{"formula": "Na₂CoH₅", "sg": "#123", "xc": "r2SCAN meta-GGA", "Co 3d electron count per atom (filled states)": 7.9, "barycentre of the filled part of the Co 3d band referenced to the valence band edge E_v [eV]": -0.76, "H 1s electron count per atom (filled states)": 1.3, "barycentre of the filled part of the H 1s band referenced to the valence band edge E_v [eV]": -2.68}
{"formula": "Cu₂InAlTe₄", "sg": "#121", "xc": "r2SCAN+rVV10", "Te 5s electron count per atom (filled states)": 1.7, "barycentre of the filled part of the Te 5s band referenced to the valence band edge E_v [eV]": -11.78, "Te 5p electron count per atom (filled states)": 4.5, "barycentre of the filled part of the Te 5p band referenced to the valence band edge E_v [eV]": -3.32}
{"formula": "HfCoPd2", "sg": "P4/mmm", "xc": "r2SCAN meta-GGA", "Hf 5d electron count per atom (filled states)": 2.9, "occupied Hf 5d band centre relative to E_F [eV]": -3.28, "Co 3d electron count per atom (filled states)": 7.8, "occupied Co 3d band centre relative to E_F [eV]": -1.90, "Pd 4d electron count per atom (filled states)": 9.2, "occupied Pd 4d band centre relative to E_F [eV]": -3.92}
{"formula": "Fe₃RhAs₈", "sg": "#10", "xc": "r2SCAN meta-GGA", "Fe 3d electron count per atom (filled states)": 7.0, "occupied Fe 3d band centre relative to E_F [eV]": -2.04, "Rh 4d electron count per atom (filled states)": 8.2, "occupied Rh 4d band centre relative to E_F [eV]": -3.45, "As 4s electron count per atom (filled states)": 1.7, "occupied As 4s band centre relative to E_F [eV]": -11.37}
{"formula": "C8H18Cl2N2O2Zn", "sg": "P-1", "xc": "r2SCAN+rVV10", "C 2p electron count per atom (filled states)": 2.8, "barycentre of the filled part of the C 2p band referenced to the valence band edge E_v [eV]": -5.17, "O 2p electron count per atom (filled states)": 4.5, "barycentre of the filled part of the O 2p band referenced to the valence band edge E_v [eV]": -3.68, "Cl 3p electron count per atom (filled states)": 5.7, "barycentre of the filled part of the Cl 3p band referenced to the valence band edge E_v [eV]": -1.32}
{"formula": "RhPt₂Zn₈", "sg": "#71", "xc": "r2SCAN meta-GGA", "Rh 4d electron count per atom (filled states)": 8.8, "occupied Rh 4d band centre relative to E_F [eV]": -2.52, "Pt 5d electron count per atom (filled states)": 9.4, "occupied Pt 5d band centre relative to E_F [eV]": -3.67, "Zn 3d electron count per atom (filled states)": 10, "occupied Zn 3d band centre relative to E_F [eV]": -7.58}
{"formula": "Bi3NbO7", "sg": "P-1", "xc": "r2SCAN meta-GGA", "Bi 6s electron count per atom (filled states)": 1.7, "barycentre of the filled part of the Bi 6s band referenced to the valence band edge E_v [eV]": -8.22, "Bi 6p electron count per atom (filled states)": 1.3, "barycentre of the filled part of the Bi 6p band referenced to the valence band edge E_v [eV]": -3.79, "Nb 4d electron count per atom (filled states)": 2.5, "barycentre of the filled part of the Nb 4d band referenced to the valence band edge E_v [eV]": -3.98}
{"formula": "Zr3NiIr2Zn2In", "sg": "Amm2", "xc": "r2SCAN meta-GGA", "Zn 3d electron count per atom (filled states)": 9.9, "occupied Zn 3d band centre relative to E_F [eV]": -7.12, "In 5s electron count per atom (filled states)": 1.2, "occupied In 5s band centre relative to E_F [eV]": -6.28, "In 5p electron count per atom (filled states)": 2.5, "occupied In 5p band centre relative to E_F [eV]": -3.16}